First-principles data

Within r²SCAN+rVV10, a neutral S atom on Si's site in clean Si(001)-2×1 with its top two layers of Ge (slab model with a 2.36 nm² lateral cell) is found to have a mean S–host bond length in the third atomic layer (between the dimer rows) of 2.51 angstrom, a mean S–host bond length in the third atomic layer (under a dimer row) of 2.43 angstrom, a mean bond length of S to its host neighbors in the fourth layer, inter-row site of 2.37 angstrom and a mean sulfur–host bond length in the ninth atomic layer of 2.46 angstrom.